Calculated properties

compound & case & method & remark & quadrupole coupling C_Q of ¹¹⁵In [MHz] & field-gradient asymmetry η \\
\hline
non-crystalline InGaZnO$_4$ formed by cooling at 270 kelvin per picosecond & In atom (with a share of the trapped electrons; neighbours O at 2.05, 2.13, 2.26 and 2.32 Å; nearest metal In at 2.76 Å; 2.5 Å from the defect) at interstitial H (charge -1; as a hydroxyl; nearest metals In at 2.5 Å, In at 2.5 Å, In at 2.8 Å, Zn at 2.8 Å and In at 3.0 Å) & LAK on r²SCAN geometries & such values missed their lab check, which had only other elements; a learned potential made the glass; metals trap two of the electrons, and in HSE06 such forms are almost never as stable as charge +1 & 273 & 0.84 \\